CsRbMnCl4Br2 (I-4m2, No. 119), on the lattice of CsKMnCl4Br2 by revTPSS → highest spin moment of any atom 2.936 μB
MnNiV2O7 (C2, No. 5), -3% uniaxial strain along [001] by DFT-HSE06 (remark: not the ground state; doubtful: it relaxed to a cell whose proportions differ from the given one's by over 8%) → cell volume per atom 12.3 Å³/atom
Sr2CaCoS6 (P21/c, No. 14), on the lattice of Sr2CaIrS6 by PBEsol+DMFT → largest screened d-shell local moment in the paramagnetic phase 0.913 μB, maximum equal-time d-shell moment 1.549 μB, quasiparticle mass enhancement factor m*/mb 2.378
Co7SnAl4 (P-3m1, No. 164) by DFT-PBEsol → E_f -0.24 eV per atom
V4Cd5O12 (C2/c) by DFT-HSE06 → computed VBM–CBM gap 1.55 eV
Li3GaN2 (Ia-3, No. 206), -1% biaxial strain in the (110) plane by r2SCAN+D3(BJ) → one-third of the trace of the high-frequency dielectric tensor 4.714, orientationally averaged refractive index in the long-wavelength limit 2.171
CaSbS3 (R-3, No. 148) by rev-vdW-DF2 → average electron effective mass 0.84 m_e
PdPt3Se8 (R-3, No. 148) by optB88-vdW → average DOS within approximately ±0.4 eV of the Fermi level 0.623 states/eV per atom